compound	symmetry	case	method	result
silicon(IV) selenide (SiSe2)	I-42d	silicon-on-selenium antisite defect	DD-RSH-CAM	(2−/1−) charge transition level above the VBM 3.40 eV; (2−/1−) charge transition level below the CBM 0.29 eV
silver fluorosulfonate (AgSO3F)	P2_1	cadmium dopant on a silver site, 2a (0.21, 0.53, 0.22)	HSE06 hybrid DFT	(1−/1+) charge transition level above the VBM 3.52 eV; (1−/1+) charge transition level below the CBM 0.87 eV
AsRuTa	F-43m	sulfur dopant on an arsenic site	r²SCAN with HSE06 band edges	(0/1+) charge transition level above the VBM 1.32 eV; (0/1+) charge transition level below the CBM 0.00 eV
SrMg2Bi2	P-3m1	Li on Sr's site	DD-RSH-CAM	(1−/0) charge transition level above the VBM 0.02 eV; (1−/0) charge transition level below the CBM 1.25 eV